Ga<sub>4</sub>PAsSb<sub>2</sub> (space group P1), +1.5% [100] uniaxial strain by DFT-PBE -> average volume per atom 26 Å³/atom